Simulation summary

Q: What does vdW-DF-cx give for monoclinic HfO2 in P21/c (-1.5% uniaxial strain along [010]) (remark: doubtful)?
A: The hole mass (harmonic mean over directions) is 2.342 m_e.

Task: estimate the vdW-DF-cx result for Hf2ZrSiO8 in I-4m2 (-0.75% equibiaxial strain in (001)).
Answer: hole mass (harmonic mean over directions) 2.727 m_e

Task: estimate the rev-vdW-DF2 result for ZrHfPtSe6 in R3.
Answer: hole mass (harmonic mean over directions) 0.299 m_e

Q: What does DFT (PBE) give for Sc2Ti2O7 in C2/m (+0.75% equibiaxial strain in (010)) (remark: doubtful)?
A: The hole mass (harmonic mean over directions) is 1.561 m_e.

Q: What does RPBE give for Ca2AlTaO6 in I4/m (pressure: 4 GPa) (remark: doubtful)?
A: The hole mass (harmonic mean over directions) is 1.924 m_e.

Q: What does DFT (PBE) give for willemite-II trisilicon tetranitride in I-43d (under uniaxial strain of +3% in the [001] direction) (remark: doubtful)?
A: The hole mass (harmonic mean over directions) is 1.536 m_e.

Task: estimate the DFT (PBE) result for barium hafnium sulfide in P3m1.
Answer: hole mass (harmonic mean over directions) 0.859 m_e

Experimentally, unstrained ZnS (zincblende, F-43m) has a hole mass of 0.59 m_e (300 K).
Task: estimate the GLLB-SC result for zinc blende ZnS in F-43m (+1.6% equibiaxial strain in (001)).
Answer: hole mass (harmonic mean over directions) 0.411 m_e